First-principles data

Compound  Symmetry  Theory  Average bond length from Bi to its 4 closest atoms [Å]
ScBiO3  Cc  GGA-PBEsol  2.278
Ba2Bi2O5  P21/c  r²SCAN  2.217
BiO2  C2/c  r²SCAN  2.169
K4Ca2Cd2BiSb3  Fmm2  HSE  3.124